Task: estimate the DFT-r2SCAN result for a (100) slab of CSi7 (C2/m) (7.5 Å film).
Answer: work function 4.95 eV

Task: estimate the DFT-PBEsol result for a (001) slab of TiCoAl (Cmcm) (8.0 Å film).
Answer: work function 4.20 eV